First-principles data

a 4-layer stack of GaS in AbbA BccB CaaC AccA stacking (sites lettered from the bottom, anions in capitals) was studied in rev-vdW-DF2 (remark: not checked against measurements), where its lattice constant (fixed at the lone layer's) equals 3.600 Å, its electrostatic potential step (vacuum above minus below) equals -32.1 mV and its out-of-plane 2D polarization (positive upward) equals -0.284 pC/m.